DFT results

HSE06 run on near-interface C_O plus H in an a-Al2O3/a-InGaZn4O7 stack, 6.6 Å into the amorphous InGaZn4O7 from interface 1 (remark: one site in one model; the passivant doesn't stay bonded at the defect) finished: net spin moment (charge state 0) = 1 μB, largest Hirshfeld spin of one atom, on C (charge state 0) = 0.53 μB
HSE06 run on Al-vacancy defect near the interface of pseudomorphically strained Al0.5Ga0.5N on GaN(0001), 1.0 Å into the Al0.5Ga0.5N from interface 2, the N face, (000-1), of GaN against Al0.5Ga0.5N, at a site bonded to 4 N (remark: one site in one model) finished: net spin moment (charge state 0) = 3 μB, shortest distance across the vacancy, N-N (charge state 0) = 3.46 Å, largest Hirshfeld spin of one atom, on N (charge state 0) = 0.61 μB